{"compound": "hexagonal NbS₂ (niobium disulphide)", "space_group": "P6₃/mmc, #194", "method": "PBE+D3(BJ)", "ρλ figure of merit for c-axis transport [10⁻¹⁶ Ω m²]": 27.84}
{"compound": "cubic ordered Mg₀.₅Zn₀.₅In₂O₄", "space_group": "F4̄3m, #216", "method": "SevenNet-l3i5 (machine-learned potential)", "remark": "without LO-TO splitting", "highest optical phonon frequency at Γ [cm^-1]": 559}
{"compound": "orthorhombic CoRuMoTi", "space_group": "Pmmm, #47", "method": "PET-OMat-S (machine-learned potential)", "lowest ω_opt(Γ) (< 0 if imaginary) [cm^-1]": 81.68}
{"compound": "tetragonal VAlS₄", "space_group": "I4̄, #82", "method": "PET-OMat-S (machine-learned potential)", "Hill-averaged shear modulus GH [GPa]": 11.06, "aggregate Young's modulus Y (VRH) [GPa]": 26.35, "C11 [GPa]": 25.71, "C12 [GPa]": 0.97, "C13 [GPa]": 11.56, "C33 [GPa]": 37.62}
{"compound": "vacancy-ordered double perovskite cesium tin(IV) chloride", "system": "under biaxial strain of -2% in the (001) plane", "method": "PBE0@PBE", "calculated Eg (direct) [eV]": 4.626, "experiment": "unstrained Cs2SnCl6 (vacancy-ordered double perovskite, Fm-3m): band gap = 3.9 eV"}
{"compound": "t-selenium", "method": "PBE+D3(BJ)", "remark": "doubtful: it relaxed to a cell whose proportions differ from the given one's by over 8%", "orientationally averaged effective hole mass (harmonic average) [m0]": 0.233, "experiment": "hole mass = 1.4 m_e (trigonal, density-of-states)"}
{"compound": "trigonal PtSeTe", "space_group": "P3m1, #156", "system": "under biaxial strain of -2.4% in the (101̄0) plane", "method": "optB88-vdW", "DOS near EF (about ±0.2 eV) [states/eV per atom]": 0.351, "elastic strain energy [meV per atom]": 7.917, "average of the two in-plane principal stresses (tension taken as positive) [GPa]": -2.290}
{"compound": "orthorhombic ordered Ge₀.₅Si₀.₅O₂", "space_group": "Cmmm, #65", "system": "cell parameters taken from HfSiO₄", "method": "AM05", "calculated Eg (direct) [eV]": 0.696}
{"compound": "anti-CdI2-type tantalum hemicarbide", "method": "PBEsol", "lattice parameter a [Å]": 3.098, "cell length c [Å]": 4.924, "crystallographic density Dx [g/cm^3]": 15.17, "nearest-neighbor distance averaged over all atoms [Å]": 2.180, "experiment": "a = 3.103, c = 4.938 Å (β, hexagonal), density = 15.1 g/cm³ (298 K)"}
{"compound": "orthorhombic Zr₄O₇Se", "space_group": "Pmm2, #25", "method": "PBEsol", "formation enthalpy [eV/atom]": -3.12}
{"compound": "monoclinic Al₂Sc₂GaYN₆", "space_group": "C2, #5", "system": "external pressure of 6 GPa", "method": "PBEsol", "orientationally averaged effective hole mass (harmonic average) [m0]": 0.475}
{"compound": "monoclinic Ge₂SiN₄", "space_group": "P2₁/m, #11", "method": "LDA", "CBM effective mass [m0]": 0.36}